Computed values

* hydroxylated α-cristobalite SiO2(101) (single silanols, 4.9 OH/nm²), Zr atom (bonded to 4 O, and to O of the surface) of intact adsorbed Zr(OiPr)4, at a coverage of 0.61/nm²: r2SCAN on r2SCAN+rVV10 geometries (remark: at best metastable, as a reacted form is lower) Zr Bader charge (ground state) 2.60 e, Bader charge on Zr in the core-hole state, including the charge of the hole 2.63 e, Bader electrons gained by the adsorbate upon core-hole creation (overestimates the charge transfer) 0.10
* clean monoclinic ZrO2(-111) surface, surface Zr atom (bonded to 6 O, and to F of the adsorbate; 1.6 Å below the adsorbate-free surface's top heavy atom; one of 3 alike) beside the adsorbed product of the step WF5* → WF4* + F* (earlier: WF6 dissociates at its bond to F), at a coverage of 0.75/nm²: r2SCAN on r2SCAN+rVV10 geometries (remark: the product may have lower forms) Zr Bader charge (ground state) 2.67 e, Bader charge on Zr in the core-hole state, including the charge of the hole 2.74 e, initial-state Zr 3d5/2 CLS range over like atoms (max − min) 0.49 eV
* Zr/InSe monolayer with one upper-face Se monovacancy (one Zr atom, no substrate), landing site when arriving from above: r2SCAN+rVV10 q_Bader(Zr) 1.31 e, Hirshfeld magnetic moment of Zr 0.00 μ_B, total spin magnetic moment 0.0 μ_B, nearest-neighbor Zr–Se distance 2.70 Å, nearest-neighbor Zr–In distance 2.84 Å
* Pd2Si in P-62m, zirconium-on-palladium substitution (Zr(Pd)), lowest-energy inequivalent site: r²SCAN Zr Bader charge 1.72 e, Zr magnetic moment 0 μ_B, relaxation volume ΔV_rel 7.4 Å3, shortest Zr-Pd interatomic distance 2.80 Å, shortest Zr-Si interatomic distance 2.82 Å
* one Zr atom on defect-free freestanding single-layer GaSe, as adsorbed: r2SCAN+rVV10 (remark: the atom pulls one of the sheet's from its place) q_Bader(Zr) 1.75 e, Hirshfeld magnetic moment of Zr 0.00 μ_B, total spin magnetic moment 0.0 μ_B, nearest-neighbor Zr–Se distance 2.50 Å, nearest-neighbor Zr–Ga distance 2.65 Å
* hydroxyl-covered (0001) face of alpha-Al2O3 bearing 15.3 bridged OH groups per square nanometre, Zr atom (in Cl2Zr; bonded to 2 Cl, and to 3 O of the surface) of the adsorbed product of the step O-H* + O-ZrCl3* → (O)2ZrCl2* + HCl (earlier: ZrCl4 binds at O-H and loses Cl as HCl), at a coverage of 0.73/nm²: r2SCAN on r2SCAN+rVV10 geometries (remark: the product may have lower forms) Zr Bader charge (ground state) 2.54 e, Bader charge on Zr in the core-hole state, including the charge of the hole 2.55 e, Bader electrons gained by the adsorbate upon core-hole creation (overestimates the charge transfer) 0.62
* ordered Hf0.5Zr0.5O2 in Pc, carbon-on-oxygen substitution adjacent to a tungsten-on-hafnium substitution (C(O)–W(Hf)), polar orthorhombic polymorph, (001) planes occupied alternately by hafnium and zirconium, defect of net charge -2 at the oxygen position 2.13 to 2.25 Å from 2 Hf and 2.13 to 2.26 Å from 2 Zr: r²SCAN net Bader charge of one zirconium atom located 3.6 Å from the centre of the defect 2.65 e, net Bader charge of one hafnium atom located 3.8 Å from the centre of the defect 2.64 e, net Bader charge of one zirconium atom located 4.2 Å from the centre of the defect 2.65 e
* monoclinic HfO2, fluorine-on-oxygen substitution adjacent to a zirconium-on-hafnium substitution (F(O)–Zr(Hf)), charge -1, on the O site with 3 Hf at 2.04 to 2.14 Å, atom: Zr with 6 O at 2.10 to 2.30 Å and 1 F at 2.26 Å, part of the defect: r²SCAN net Bader charge on Zr in the ground state 2.21 e
* VN in P-6m2, vacancy-mediated migration of zirconium, V-site substitutional–vacancy pair, vacancy also on the V site: r²SCAN (remark: a structure wasn't relaxed in its final electronic state) zirconium Bader net charge in the minimum-energy state 1.97 e, m_Zr, lowest-energy state 0 μ_B, defect-induced volume change upon relaxation, lowest-energy state 5.6 Å3, shortest Zr–N interatomic distance in the most stable configuration 2.11 Å